Calculated properties

Crystal & Symmetry & Method & Result \\
\hline
HfSi6C3Ge4 & R3m & PET-MAD-S 1.6 (machine-learned potential) & volume per atom 17.0 Å³ per atom \\
Y2Ni3TlGe4 & P-4m2 & r2SCAN & theoretical band gap 0.00 eV \\